{"formula": "(2×1)-reconstructed Si(100) surface with one Si–OH and one Si–H per dimer, all Si–OH on the same side of the row", "case": "C atom (in a molecule with no bond to the surface; bonded to 2 C and N) of intact adsorbed aniline, adsorbate coverage of 0.85 per nm²", "xc": "PBEsol ΔSCF on r2SCAN+rVV10 geometries", "remark": "not checked against measurements", "C 1s core-electron binding energy shift (ΔCEBE) relative to C bonded to N and 2 C in an isolated aniline molecule [eV]": -0.90}
{"formula": "gas-phase reaction Hf(N(CH3)2)3Cp + Si(NH2)4 → Hf(NHSi(NH2)3)(N(CH3)2)2Cp + HN(CH3)2", "case": "second reactant: a molecular model of an amino group; surface modeled: silicon nitride", "xc": "ωB97X-D3(BJ)", "remark": "the new group bends back onto the metal, which a surface may not allow", "298 K reaction entropy at 1 bar [J/(mol K)]": -25.1, "ΔZPE_rxn [kJ/mol]": 7.1}
{"formula": "aqueous ligand substitution [MoO₃F(H₂O)]⁻ + HF → [MoO₂F₂(OH)]⁻ + H₂O", "xc": "ωB97M-V/C-PCM//B3LYP-D4 with no outer waters", "remark": "not checked against measurements, and ωB97M-V/SMD's mean absolute error on binding constants is 8.1 log units", "decadic logarithm of K_eq at 25 °C": 6.9}
{"formula": "the gas-phase ion-pair formation e⁻ + GeMe2(vinyl) → GeMe2⁺ + C2H3⁻ + e⁻", "xc": "PBE0-D3(BJ)//ωB97X-D3(BJ)", "remark": "not checked against measurements", "thermodynamic energy threshold E_thr at 0 K [eV]": 9.73}